Calculated properties

1. clean Mo(110) surface, surface Mo atom (bonded to 10 Mo, and to Ru of the adsorbate; level with the adsorbate-free surface's top heavy atom; one of 2 alike) beside intact adsorbed RuCp2, adsorbate coverage of 0.89 per nm²: PBEsol ΔSCF on r2SCAN+rVV10 geometries (remark: its lab check passed, but had no case like this; partly dissociated, with a bond stretched by over 18%) molybdenum 3d5/2 electron binding energy below the Fermi level after calibration against a single experimental peak 227.84 eV, Mo 3d5/2 core-level shift with respect to the substrate line -0.06 eV
2. Ga-Zn-O in the amorphous phase (Ga:Zn at. ratio 1:1), O atom (bonded to 2 Ga; 2.79 Å from the defect) at an O vacancy (charge 0; the missing O was bonded to 1 Ga and 3 Zn; nearest metals Zn at 1.5 Å, Ga at 1.7 Å, Zn at 1.8 Å, Zn at 2.5 Å and Ga at 3.3 Å): r2SCAN meta-GGA (remark: such values missed their lab check; a learned potential made the glass) oxygen-17 quadrupolar coupling C_Q -4.70 MHz, EFG tensor asymmetry 0.89
3. gas-phase dissociative ionization e⁻ + HfCp(OH)2 → Hf(OH)2⁺ + Cp + 2 e⁻: ωB97M-V//ωB97X-D3(BJ) (remark: not checked against measurements) thermodynamic threshold (T = 0 K) 10.81 eV
4. V_O + S near the interface of a-HfO2 on a-InGaZn4O7, z = 0.6 Å into amorphous InGaZn4O7, with z = 0 at interface 1: r2SCAN meta-GGA (remark: one site in one model; a nearby site is lower; a lower state of another sort isn't counted; includes a wider rearrangement of the stack; a lower structure may be missing; not checked against measurements) passivation reaction energy (negative if exothermic) exchanging atoms with orthorhombic S8 (Fermi level at mid-gap of amorphous InGaZn4O7) -0.18 eV, passivation energy, H2S in and H2 out, exothermic < 0, Fermi level at amorphous InGaZn4O7 mid-gap 0.10 eV
5. WAlB MAB phase, at the r2SCAN equilibrium geometry, lattice constants ordered c < a < b: LAK + Boltzmann transport with a constant mean free path (remark: the same calculation in r2SCAN missed its lab check; a component's sign depends on the scattering that is assumed; so anisotropic that a polycrystal's value can lie far from the mean) ordinary RH at 295 K (H ∥ a, low-field limit, negative if electron-like) -12.7 ×10⁻¹⁰ m³/C, low-field Hall coefficient R0 for H ∥ b at T = 295 K -6.92 ×10⁻¹⁰ m³/C, ordinary Hall resistivity per unit field ρH/B at 295 K for weak B along c (negative for electron-like conduction) -9.08 ×10⁻¹⁰ m³/C, ordinary Hall coefficient R0 in the weak-field limit at 295 K, averaged over directions (negative for electron-like carriers) -9.56 ×10⁻¹⁰ m³/C
6. Pca2₁ Hf0.5Zr0.5O2 with 6.25% Ni on cation sites, compensated by vacancies on 3.12% of O sites, zero stress, one Hf15Zr15Ni2O62 SQS supercell, best unconstrained minimum-energy path found for switching 32 f.u.: r2SCAN meta-GGA (remark: not checked against measurements; an electronic state is unsure) transition-state energy for polarization switching, relative to the initial polar state 30.0 meV per formula unit
7. adsorbate-free W(110) against non-crystalline Si3N4 with 4.3 NH2 and 4.3 NH per square nanometre, initial uptake of MoCl5 after the inhibitor benzenethiol (100 Pa; a full layer wherever it stays), precursor partial pressure 10 Pa: transition-state theory on optB88-vdW//r2SCAN+rVV10 (no better than guessing on published processes) (remark: r2SCAN+rVV10 missed its lab check on sticking probabilities; first steps on ideal surfaces, not a film's selectivity; one patch of a glass that a learned potential made; the limits are for a further step that takes 1 s or no time; the slab has a lower form; this approach missed its lab check on selectivity; uptake on Si3N4 may be too high; uptake on W(110) is rough) log10 uptake-rate ratio, W(110) over Si3N4, at 400 °C (lower bound) 6.3, log10 uptake-rate ratio, W(110) over Si3N4, at 550 °C (lower bound) 2.8, upper limit of the common logarithm of the uptake rate on W(110) divided by that on Si3N4, 400 °C 20.4, upper limit of the common logarithm of the uptake rate on W(110) divided by that on Si3N4, 550 °C 17.7
8. underdense amorphous InGaZnO4 of density 5.24 g/cm³, In atom (bonded to 4 O; to 5 O without the defect; 3.79 Å from the defect) at an O vacancy holding one H (charge +1; as H on metal; the missing O was bonded to 1 In, 1 Ga and 1 Zn; nearest metals Ga at 1.6 Å, Zn at 2.1 Å, In at 2.5 Å, Zn at 3.0 Å and In at 3.6 Å): LAK on r2SCAN geometries (remark: such values missed their lab check, which had only other elements; a learned potential made the glass) QCC C_Q for In-115 212 MHz
9. B2 YIn (space group Pm-3m), cell and coordinates from the r²SCAN meta-GGA: HSE06 + Boltzmann transport with a constant mean free path (remark: the same calculation in r2SCAN missed its lab check) Hall carrier concentration nH at 295 K (from the magnitude of the mean RH) 1.05 ×10²² cm⁻³, ratio of Hall mobility to mean free path (in nm) at 295 K 2.79 cm2/V·s
10. polar o-phase (Pca21) Hf0.5Zr0.5O2 (100) film with 8 layers of metal ions and vacuum on both sides, polarization along the c axis, alternating Hf/Zr layers, coverage of 2 H2O per 26 Å² on each surface: LDA on r2SCAN+rVV10 geometries (remark: not checked against measurements) energy with respect to the bulk monoclinic (P21/c) phase and isolated H2O at 0 K -51.7 meV per cation, polymorph energy of the bulk from which the slab was cut, measured from the monoclinic (P21/c) bulk 43.3 meV per cation
11. H interstitial in amorphous In-Ga-Zn-O (In:Ga:Zn = 1:3:2), mean value over samples: HSE06 (relaxed in HSE06) + transition-state theory with r2SCAN prefactors (remark: a learned potential made the glass; the activation energy is too high, to judge by measurements) log10 diffusion coefficient (cm²/s) of the defect with charge +1 at T = 100 °C -19.0, log10 diffusion coefficient (cm²/s) of the defect with charge +1 at T = 200 °C -15.2, log10 diffusion coefficient (cm²/s) of the defect with charge +1 at T = 300 °C -12.8, log10 diffusion coefficient (cm²/s) of the defect with charge +1 at T = 400 °C -11.1
12. SrHfO3 perovskite with 2 Sc on Hf sites and 1 oxygen vacancy per 8 f.u., lowest-energy config. found, stress = 0, SG Pm, pseudocubic a ≤ b ≤ c, single domain, 0 K, const. strain: DFT (PBEsol) (remark: not checked against measurements) dielectric constant along a between fields of ±1 MV/cm 29.1, induced polarization P_ind (1 MV/cm, E ∥ a) 2.49 μC/cm2, dielectric energy density under a field of 1 MV/cm applied along a 1.24 J/cm³